a-GaZnO (Ga:Zn = 5:1), Ga atom (bonded to 4 O; 3.56 Å from the defect) at an O vacancy (charge +2; the missing O was bonded to 2 Ga and 1 Zn; nearest metals Ga at 1.6 Å, Ga at 2.4 Å, Zn at 2.8 Å, Ga at 3.4 Å and Ga at 3.6 Å) by r2SCAN (remark: such values missed their lab check; a learned potential made the glass) => ⁷¹Ga quadrupolar coupling constant C_Q 19.4 MHz, electric-field-gradient (EFG) asymmetry η 0.58
amorphous In-Ga-Zn oxide (In:Ga:Zn = 1:4:1), Ga atom (bonded to 4 O at 1.82 to 1.96 Å), defect-free, quenched sample 7 by r2SCAN with semicore states (remark: such values missed their lab check; a learned potential made the glass) => ⁷¹Ga quadrupolar coupling constant C_Q -28.4 MHz
a-InGaO (In:Ga = 1:2), Ga atom (bonded to 4 O; 3.56 Å from the defect) at an O vacancy (charge +2; the missing O was bonded to 3 In and 1 Ga; nearest metals In at 2.3 Å, In at 2.3 Å, Ga at 2.5 Å, In at 2.9 Å and Ga at 3.6 Å) by r2SCAN (remark: such values missed their lab check; a learned potential made the glass; includes a lasting rearrangement of the glass) => ⁷¹Ga quadrupolar coupling constant C_Q -21.2 MHz, electric-field-gradient (EFG) asymmetry η 0.70
a-GaZnO (Ga:Zn = 2:1), Ga atom (bonded to 5 O; 3.87 Å from the defect) at an O vacancy with one H 3.5 Å away (charge -1; as H on metal; the missing O was bonded to 2 Ga and 1 Zn; the metals nearest to the vacant site are Ga at 1.3 Å, Ga at 1.8 Å, Zn at 2.1 Å, Ga at 3.2 Å and Ga at 3.5 Å) by LAK on r2SCAN geometries (remark: such values missed their lab check; a learned potential made the glass; metals trap two of the electrons) => ⁷¹Ga quadrupolar coupling constant C_Q 20.7 MHz